Calculated properties

Formula & Symmetry & Case & Functional & Density of states within about 0.2 eV of the Fermi level [states/eV per atom] \\
\hline
RhPd5(010) & Cmmm & 5.8 Å film & rMS-RPBEl & 1.966 \\